Calculated properties

gaseous Zr(CF3)Cl3, name: trichloro(trifluoromethyl)zirconium by ωB97M-V//ωB97X-D3(BJ) → r_rms of the orbital vacated on vertical ionisation 1.6 angstrom
Al7 N8 Sc1 [Cm], interstitial Ti atom, an ordered alloy by r2SCAN → dNN(Ti–N) at q = +4 1.85 angstrom, dNN(Ti–N) at q = +3 1.91 angstrom, dNN(Ti–N) at q = +2 2.09 angstrom, dNN(Ti–N) at q = +1 2.20 angstrom, dNN(Ti–N) at q = -1 2.06 angstrom, dNN(Ti–N) at q = -3 2.02 angstrom
one V atom on free-standing monolayer 1H-MoS2 with two neighbouring empty S columns by rev-vdW-DF2 on r2SCAN+rVV10 geometries (remark: not checked against measurements; assumes that the spin changes freely; leaving the opening costs more) → cross-layer diffusion barrier from the global-minimum site 1.78 eV
Mo(CH2CHCH2)4* fragmentation step giving Mo(CH2CHCH2)3* + CH2CHCH2* on an Mo(110) slab by rev-vdW-DF2 (remark: this method puts whole depositions too far uphill) → energy of reaction with all species adsorbed separately -4.38 eV
Zr(NH2)2 + Cl⁺ dissociation channel of isolated ZrCl(NH2)2⁺ by ωB97M-V//ωB97X-D3(BJ) (remark: not checked against measurements; a ground state's spin is unsure; spin-contaminated) → D(0 K) 12.04 eV
interstitial O2 molecule in 1:2:1 amorphous In-Ga-Zn oxide (ratio In:Ga:Zn), charge -1, as a superoxide ion, with O bonded to In at 2.40 Å, and O bonded to Ga at 2.29 Å, In at 2.50 Å by r2SCAN (remark: a learned potential made the glass) → internuclear separation of the bonded O–O pair 1.326 angstrom, highest defect-mode frequency in the harmonic, fixed-host approximation 1181 cm⁻¹, average partial charge of that oxygen from Bader analysis -0.41 e
Al3 Ru2 [I4/mmm], substitutional Co on the Al site, the 4e Al site by RPBE (remark: not checked against measurements) → formation energy relative to the most stable Co site in the extreme Ru-rich limit, where a native defect has zero formation energy 0.00 eV, formation energy relative to the most stable Co site in the extreme Al-rich limit, where a native defect has zero formation energy 2.61 eV, ΔEf relative to the most stable Co site (midpoint chemical potentials) 0.88 eV
Al1 Ni1 [Pm-3m], in tension along [211], other stresses relaxed by r2SCAN → deformation energy ΔE at 15% strain in tension 102.9 meV atom⁻¹, deformation energy ΔE at 17.5% strain in tension 129.2 meV atom⁻¹, deformation energy ΔE at 18.1% strain in tension 136.0 meV atom⁻¹, deformation energy ΔE at 18.8% strain in tension 142.8 meV atom⁻¹, deformation energy ΔE at 20% strain in tension 156.4 meV atom⁻¹, deformation energy ΔE at 21.3% strain in tension 170.0 meV atom⁻¹
interface model of orthorhombic Hf0.5Zr0.5O2(100) on a-SiO2, O vacancy (charge 0; 4.6 Å into the amorphous SiO2 from the interface; nearest its centre are Si at 1.2 Å, Si at 1.3 Å and O at 2.2 Å) in a stack by PBEsol on HSE06 geometries (remark: atoms' shifts narrowly missed their lab check; one small model of the interface; the alloy is an ordered stand-in) → defect-induced ΔEB(Si 2p) (initial state, one atom 3.9 Å from the defect center, higher of 2 distinct values there) 0.19 eV, change in initial-state O 1s binding energy caused by the defect at one atom 3.9 Å from its centre -0.01 eV, change in initial-state Si 2p binding energy caused by the defect at one atom 4.0 Å from its centre 0.13 eV
MnO + F channel of gas-phase MnOF dissociation by ωB97M-V//ωB97X-D3(BJ) (remark: not checked against measurements; spin-contaminated) → bond dissociation energy (BDE) at 0 K 4.93 eV
surface reaction AlH(CH3)2Cl(ads) + RhCl2(ads) → AlH(CH3)Cl(ads) + Rh(CH3)Cl2(ads) on Al/Rh-terminated RhAl(110) by harmonic transition-state theory on RPBE//rev-vdW-DF2 (remark: a bond is so stretched that an adsorbate may be little more than its pieces; the barrier may be far too high, as the path may not begin at the reactant's lowest pose) → log10(kf/s⁻¹) at 200 °C, per site at unit coverages -1.2, log10(kf/s⁻¹) at 300 °C, per site at unit coverages 1.2, log10(kf/s⁻¹) at 400 °C, per site at unit coverages 2.9
In-Ga-Zn oxide (amorphous, 1:1:2 metal atomic ratio), O atom (bonded to 1 In and 2 Zn; 3.20 Å from the defect) at interstitial H (charge -1; as a hydroxyl; nearest metals Zn at 2.3 Å, In at 2.5 Å, In at 2.8 Å, Zn at 2.8 Å and Ga at 3.1 Å) by r2SCAN (remark: such values missed their lab check; a learned potential made the glass; it may ionize in a larger cell; metals trap two of the electrons, and in HSE06 such forms are almost never as stable as charge +1; includes a lasting rearrangement of the glass) → oxygen-17 quadrupolar coupling C_Q 2.85 MHz, EFG asymmetry parameter η 0.89